First-principles data

r2SCAN predicts that Mg2Zn3Se3Te2 (No. 160) has a formation energy per atom of -0.92 eV atom⁻¹. r2SCAN gives Mg2CdZn2S5 (I-4m2) a formation energy per atom of -1.20 eV atom⁻¹. HSE06+D3(BJ) predicts that Pd3SeS3Te2 (No. 156) (remark: doubtful: it includes the strain energy of another functional's geometry) has a formation energy per atom of -0.30 eV atom⁻¹. r2SCAN+SOC gives Hf3Pd2In3 intermetallic (No. 189) a formation energy per atom of -0.51 eV atom⁻¹. WC gives HfIrSi (Pnma) (remark: doubtful: it includes the strain energy of another functional's geometry) a formation energy per atom of -1.11 eV atom⁻¹. PBEsol predicts that Fe2Au3Ge (P63/mmc) has a formation energy per atom of 0.42 eV atom⁻¹. r2SCAN+D3(BJ) predicts that C3H20N4O10 (Fmm2) has a formation energy per atom of -0.92 eV atom⁻¹. SevenNet-0 (machine-learned potential) predicts that the tantalum cobalt boride TaCo2B4 (No. 71) has a formation energy per atom of -0.53 eV atom⁻¹. rVV10 gives C26H16S2 (P21/c) a formation energy per atom of -0.07 eV atom⁻¹. MACE-MPA-0 (machine-learned potential) predicts that Mo4Co3Ni3 intermetallic (No. 156) has a formation energy per atom of 0.23 eV atom⁻¹. MACE-MPA-0 (machine-learned potential) predicts that Al4NPAs2 (No. 115) (remark: doubtful: it relaxed to a cell whose proportions differ from the given one's by over 8%) has a formation energy per atom of -0.55 eV atom⁻¹. r2SCAN predicts that K2Ga2O2TeS (No. 25) has a formation energy per atom of -1.23 eV atom⁻¹. PET-OMAD-S (machine-learned potential) gives AuZn3 intermetallic (No. 25) a formation energy per atom of -0.16 eV atom⁻¹. Experiment gives AuZn3 (Pm-3n) a formation enthalpy of -93.8 kJ/mol (298 K). SevenNet-0 (machine-learned potential) gives W2CrRuN4 (P3m1) a formation energy per atom of -0.07 eV atom⁻¹. TM gives the bismuth lead oxide Bi2Pb2O7 (No. 227) a formation energy per atom of -1.16 eV atom⁻¹. HSE06 predicts that the magnesium gallium bismuth oxide Mg2GaBiO6 (No. 146) has a formation energy per atom of -1.90 eV atom⁻¹.